Simulation summary

antipolar Pbca phase of Hf0.5Zr0.5O2 with Sc substituted on 12.5% of the cation sites and 3.12% of the O sites vacant for charge compensation, +2% biaxial strain relative to the polar phase's (001) plane, lowest-energy orientation for this phase, one Hf14Zr14Sc4O62 SQS cell by r2SCAN+rVV10 => Bader charge of Sc (average) 2.13 e, Bader charge of Hf (average) 2.72 e, Bader charge of Zr (average) 2.68 e, Bader charge of O (average) -1.36 e